* hexagonal Ca6FeN5 (P6_3/mcm, no. 193), Cu_i⁰, 24-atom cell: mBEEF mean density of states in a window of roughly ±0.4 eV centred on E_F 0.184 states/eV per atom, spin polarisation of the electronic states near the Fermi level 87.71 %, total spin magnetic moment of the cell 5 μB, maximum spin magnetic moment on a single atom 2.041 μB
* hexagonal Hf5In (P-62m, no. 189), (10-10)-oriented surface, 4.7 Å film: MACE-MPA-0 (machine-learned potential) surface formation energy 1.9 J/m²
* monoclinic SrLaCuTe3 (P2_1/m, no. 11): r2SCAN-L (remark: doubtful: it includes the strain energy of another functional's geometry) enthalpy of formation -1.4 eV atom⁻¹
* Ta3W2Mo3 (Immm): PET-OMAD-S (machine-learned potential) cell volume per atom 16 Å³/atom